the reaction Mo(CH2CHCHCH2)* → Mo(CH2CHCCH2)* + H* on Mo(110) by harmonic transition-state theory on optB88-vdW//rev-vdW-DF2 (remark: the same calculation in rev-vdW-DF2 missed its lab check on barriers; a bond is so stretched that an adsorbate may be little more than its pieces) -> common logarithm of the rate constant of the back reaction in s⁻¹ per site, at 300 °C and unit coverages 4.0
reaction Rh(cod)(Cp)* → Rh(cyclo[CCHCHCHCH])(cod)* + H* on Rh(211), cod: 1,5-cyclooctadiene by harmonic transition-state theory on RPBE//rev-vdW-DF2 -> common logarithm of the rate constant of the back reaction in s⁻¹ per site, at 300 °C and unit coverages -3.7, log10 of the reaction probability per incident gas molecule at 300 °C -9.6
the reaction NO* → N* + O* on Si-terminated PtSi(011) (axes b < a < c) by harmonic transition-state theory on RPBE//rev-vdW-DF2 (remark: the surface itself rearranges) -> common logarithm of the rate constant of the back reaction in s⁻¹ per site, at 300 °C and unit coverages -5.2
SiH(ads) → H(ads) + Si(ads) on Ru(0001) at 11.8 nm⁻² F precoverage, slab area 1.02 × 10⁻¹⁴ cm² per cell by harmonic transition-state theory on optB88-vdW//rev-vdW-DF2 (remark: the same calculation in rev-vdW-DF2 missed its lab check on clean surfaces' barriers; only an estimate, as no saddle converged) -> common logarithm of the rate constant of the back reaction in s⁻¹ per site, at 300 °C and unit coverages 9.9
surface reaction Al(CH3)3* + TiI4* → Al(CH3)3I* + TiI3* on the Al-terminated γ-TiAl(110) surface by harmonic transition-state theory on rev-vdW-DF2 (remark: this method missed its lab check on barriers; the saddle is only one stage's, and another may be higher; DFT didn't follow the whole path) -> common logarithm of the rate constant of the back reaction in s⁻¹ per site, at 300 °C and unit coverages 3.0
cleavage of adsorbed CH2OH into adsorbed HCHO and one H adatom on the Si-terminated (021) face of TiSi2 in the C49 structure (lattice constants ordered a < c < b) by harmonic transition-state theory on RPBE//rev-vdW-DF2 (remark: the surface itself rearranges) -> common logarithm of the rate constant of the back reaction in s⁻¹ per site, at 300 °C and unit coverages 4.6
reaction MoCl* → Mo* + Cl* on Si-terminated tetragonal MoSi2(112) precovered with 7.3 Si per nm², slab area 1.24 × 10⁻¹⁴ cm² per cell by harmonic transition-state theory on rev-vdW-DF2 (remark: this method missed its lab check on clean surfaces' barriers; the surface itself rearranges; the layer rearranges into a lower form than its reference; the saddle has no imaginary mode on a rigid slab; the layer rearranges into a higher form than its reference, and a lower one may exist; the search may have missed a lower arrangement of the layer; the products may have a lower form, or attract) -> common logarithm of the rate constant of the back reaction in s⁻¹ per site, at 300 °C and unit coverages 11.5
surface reaction Al(C2H5)2* + IrF6* ⟶ Al(C2H5)2F* + IrF5* on the Al/Ir-terminated IrAl(110) slab by harmonic transition-state theory on RPBE//rev-vdW-DF2 -> common logarithm of the rate constant of the back reaction in s⁻¹ per site, at 300 °C and unit coverages -13.9